At the ωB97M-V//ωB97X-D3(BJ) level, the gas-phase dissociation RhCp(C2H4)(CO)⁻ → Rh(C2H4)(CO) + Cp⁻ (remark: not checked against measurements) shows a dissociation energy at 0 K of 1.86 eV.
According to optB88-vdW//rev-vdW-DF2, the dissociation step CCHCHCHC(ad) → CHCHCHC(ad) + C(ad) on a C54-TiSi₂(131) slab terminated by Si and Ti atoms (lattice constants a < b < c) (remark: the same calculation in rev-vdW-DF2 missed its lab check) has a barrier height from the adsorbed reactant to the transition state of 1.71 eV.
At the HSE06 on r²SCAN geometries level, a Ga atom (neighbours O at 1.83, 1.85 and 1.90 Å; nearest metal Zn at 2.87 Å; 1.69 Å from the defect) with the most spin in its sphere at an O vacancy (charge +1; the missing O was bonded to 1 In, 1 Ga and 1 Zn; nearest metals Ga at 1.7 Å, Zn at 1.9 Å, In at 2.3 Å, Ga at 2.8 Å and Ga at 3.3 Å) in low-density amorphous InGaZnO₄ (5.53 g/cm³) (remark: not checked against measurements; a learned potential made the glass; this method's Ga and In couplings were 30 to 70% too small in two measured radicals; the isotropic part lacks core polarization; this form is never the stable one in HSE06) shows an isotropic hyperfine coupling a_iso of gallium-69 of 1640 MHz, a ⁶⁹Ga principal hyperfine coupling (smallest in magnitude) of 1571 MHz, an intermediate-magnitude principal value of the ⁶⁹Ga hyperfine tensor of 1573 MHz and a principal value of A(⁶⁹Ga) with the largest magnitude of 1777 MHz.
At the optB88-vdW//rev-vdW-DF2 level, NH₂-covered Si-terminated ZrSi₂(021) (c < a < b setting) (supercell area of 0.92 nm²) (remark: not checked against measurements) shows an average formation energy per adsorbate at a coverage of 1.1 nm⁻², relative to gas-phase NH₃ and H₂ of -1.49 eV, an average formation energy per adsorbate at a coverage of 4.4 nm⁻², relative to gas-phase NH₃ and H₂ of -1.04 eV and an average formation energy per adsorbate at a coverage of 6.6 nm⁻², relative to gas-phase NH₃ and H₂ of -0.85 eV.
At the rev-vdW-DF2 level, gaseous Al2(OtBu)2(Me)2Cl2 (from the crystal with space group P21/c, 2 formula units per primitive cell, hypothetical packing copied from the Ga analogue) shows an electric dipole moment of 0.00 D, an average aluminum–chlorine bond length of 2.145 Å, an average aluminum–oxygen bond length of 1.846 Å and an average aluminum–carbon bond length of 1.949 Å.
At the HSE06 ΔSCF on r²SCAN+rVV10 geometries level, a C atom (in C6H16NSi; bonded to 2 H, N and C; one of 2 alike) of the adsorbed product of the step O-H* + SiMe3(NEt2) → O-SiMe2(NEt2)* + CH4 on a-SiO₂ functionalized with OH at 4.1 groups/nm² (at a coverage of 0.69/nm²) (remark: not checked against measurements; one small patch, and a learned potential made the glass; the surface is metastable, as it has a lower form; the product may have lower forms) shows a core-level C 1s binding-energy shift (relative to C bonded to 2 H, N and C in gaseous SiMe3(NEt2)) of -0.07 eV.
According to ωB97X-D3(BJ), gaseous NHCl2⁻ (doublet, in loosely held pieces, anion of: dichloroamine) has a minimum Cl atomic spin population (Hirshfeld) of 0.00 and a highest Hirshfeld atomic spin density on any Cl atom of 0.18.
At the rev-vdW-DF2 level, solid Ti(C14H18)(Me)2 (C14H18 has SMILES CC1=C(C)C2=C(C)C(C)=C(C)C2=C1C) (molecular crystal, space group P21/c, 4 formula units per primitive cell) (remark: this method missed its lab check on differences between like compounds; this functional's sublimation energies depend on the pseudopotentials) shows a sublimation energy excluding zero-point and thermal contributions of 106.7 kJ/mol, a ΔH_subl at 298 K (est., static energy less 2RT) of 101.8 kJ/mol, an E(unrelaxed isolated molecule) − E(crystal per molecule) of 109.6 kJ/mol and an energy change on relaxing an isolated molecule from its crystal geometry of -2.9 kJ/mol.
According to LDA, wurtzite Zn0.67Mg0.33O with uncompensated vacancies on 6.25% of the O sites (stress-free, one quasi-random Zn32Mg16O45 cell, single domain) (remark: the same calculation in r2SCAN+rVV10 missed its lab check) has a piezoelectric modulus d33 of 14.4 pm/V, a piezoelectric modulus d31 of -6.4 pm/V, a piezoelectric modulus d15 of -8.9 pm/V and a d33,f with in-plane substrate clamping, along c of 7.51 pm/V.
At the r2SCAN level, a P-on-Hf substitution (P(Hf)) in monoclinic ordered Hf₀.₅Zr₀.₅O₂ (#4) (chemically ordered alloy) shows a Bader charge of the P atom in charge state +1 of 3.82 e and a Bader charge of the P atom in charge state -1 of 2.31 e.
At the optB88-vdW//r²SCAN+rVV10 level, the reaction HfCp(NMe2)3 → C11H22HfN3* + H* (by C-H scission; HfCp(NMe2)3 = (cyclopentadienyl)tris(dimethylamido)hafnium) at a full inhibitor layer of methanethiol (bound by MeSH → CH3S* + ½ H2; 6.1 per nm²), less one molecule per cell, on bare Cu(111) slab (surface cell area 1.48 nm²) (remark: not checked against measurements; a product has no bond to the surface, and might desorb; the inhibitors move aside, over an unknown barrier) shows an adsorbed-product state energy with respect to the isolated reactants of -0.14 eV.
At the r²SCAN + Boltzmann transport with a constant relaxation time level, HgCd2 (I4/mmm) (r2SCAN structure) (remark: this method missed its lab check on Hall coefficients for a constant mean free path; the mean Hall coefficient's sign depends on the scattering that is assumed) shows a low-field Hall coefficient R0 for H ∥ a at T = 295 K of -0.239 ×10⁻¹⁰ m³/C, a normal Hall coefficient at 295 K in a weak magnetic field parallel to c (negative for n-type conduction) of -0.662 ×10⁻¹⁰ m³/C and a directional mean of the ordinary Hall coefficient for ωcτ ≪ 1 at 295 K (RH < 0 for electrons) of -0.380 ×10⁻¹⁰ m³/C.